Crystal	Space group	Theory	Plasma frequency [eV]	Rms Fermi velocity [×10⁵ m/s]	Resistivity times mean free path [×10⁻¹⁶ Ω m²]	Lowest plasma frequency [eV]	Highest plasma frequency [eV]	Resistivity times mean free path along best axis [×10⁻¹⁶ Ω m²]
IrAuIn3	P2	DFT (r2SCAN)	3.64	5.96	23.6	2.79	4.26	18.3
NbFeRuIr	Pmmm	DFT (r2SCAN)	4.63	4.59	11.5	4.27	5.05	9.53
Nb5Si3	P63/mcm	DFT (r2SCAN)	2.28	2.54	27.1	1.98	2.78	19.3
BaYAl	Cmcm	r2SCAN+rVV10	1.62	2.41	52.8	1.01	1.95	38.4
CrIrO4	P2/c	r2SCAN+U	1.57	1.72	36.9	1.36	1.88	27.2
Li3Cr2HfS6	C2/m	DFT (r2SCAN)	1.16	1.38	54.7	0.70	1.36	42.2
ZnGaAl6	P4/mmm	DFT (r2SCAN)	11.09	15.1	6.29	10.94	11.17	6.18
Y7Ir3	P63mc	DFT (r2SCAN)	0.99	1.41	77.8	0.97	1.02	70.6
BaMgAg2In2	P-3m1	DFT (r2SCAN)	4.74	7.20	17.0	1.96	5.64	12.4
ZrCuAuAl	P63mc	DFT (r2SCAN)	3.44	4.09	18.6	3.00	3.65	18.2
Rh4SiB	C2/c	DFT (r2SCAN)	4.05	3.91	12.9	3.82	4.44	11.2
Pd5Zn2P	Pbam	DFT (r2SCAN)	3.42	4.47	20.3	2.73	4.03	15.5
ordered La4Sb2.5As0.5	I-4	r2SCAN+rVV10	1.94	2.00	27.6	1.71	2.05	25.2
Sc3RuGa3	C2/m	DFT (r2SCAN)	3.13	3.48	19.2	1.38	4.90	8.44
Ni8As	I4/mmm	DFT (r2SCAN)	4.31	2.94	8.88	4.28	4.36	8.33
Mg3Ir4Si	I4/mmm	DFT (r2SCAN)	6.75	9.95	11.1	6.49	6.87	10.5